Calculations on C8H20Cl4Se2Sn (P21/c) (at 1 GPa) with r2SCAN+D3(BJ)-ATM (remark: doubtful) yield a hole conductivity effective mass (directional harmonic mean) of 2.675 m_e.

Calculations on AuPt5 (C2/m) (at 16 GPa) with AM05 yield a calculated band-gap energy of 0.00 eV.

Calculations on MnRh2In (P4/mmm) with PBEsol (remark: without LO-TO splitting) yield a highest optical phonon frequency at Γ of 248 cm⁻¹.

With r²SCAN, we obtain for GaAl4PAs4 (Imm2) (on the lattice of InAl4PAs4) a calculated band-gap energy of 1.75 eV.

Calculations on tetragonal Sc₂Cu₂In (P4/mbm, No. 127) with LAK yield a density of states within about 0.2 eV of the Fermi energy of 0.626 states/eV per atom.

Calculations on tetragonal V₃In (P4/mmm, No. 123) (same cell size and shape as Nb₃In) with HSE06 yield a calculated band-gap energy of 0.00 eV. In experiments on unstrained V3In (A15, Pm-3n), the band gap is 0 eV (a metal, no gap).

With PBEsol, we obtain for trigonal HfAlCN (P3m1, No. 156) a volume of 10.9 Å³/atom.

Calculations on pyrite-type platinum dinitride ((001) in-plane biaxial strain of -0.8%) with LDA yield a CBM effective mass of 0.56 m_e.

Calculations on Ce2Li2O2TeS (Imma) with MACE-MPA-0 (machine-learned potential) yield an E_f of -2.30 eV per atom.

Calculations on hexagonal In₂PbC (P6₃/mmc, No. 194) with LDA yield a density of states within about 0.2 eV of the Fermi energy of 0.296 states/eV per atom.

Calculations on tetragonal Ta₃Pt₂ (I4/mmm, No. 139) with TM yield a volume of 16.8 Å³/atom.

Calculations on tetragonal Ir₆SnGe (P4₂/mcm, No. 132) with SevenNet-l3i5 (machine-learned potential) (remark: doubtful: it relaxed to a cell whose proportions differ from the given one's by over 8%) yield a Γ-point frequency of the computational cell's topmost phonon branch of 230.5 cm⁻¹ and an energy relative to the ordered I4̄2m structure of 6.804 meV atom⁻¹.

With vdW-DF-cx, we obtain for orthorhombic Sr₄SeTe₃ (Cmmm, No. 65) a calculated band-gap energy of 1.63 eV.

With r2SCAN+D4, we obtain for monoclinic Mg₄CdZnS₆ (P2/m, No. 10) (at 8 GPa) a hole conductivity effective mass (directional harmonic mean) of 0.720 m_e.

With r2SCAN+D3(BJ), we obtain for β-HgS (F-43m) an average nearest-neighbor distance ⟨dNN⟩ of 2.558 Å, an a of 5.907 Å and a min. NN distance for Hg of 2.558 Å. When it is measured, a = 5.85 Å (cF8).

Calculations on monoclinic Mg₂GaAl₂ (P2/m, No. 10) with AM05 yield a density of states within about 0.2 eV of the Fermi energy of 0.367 states/eV per atom.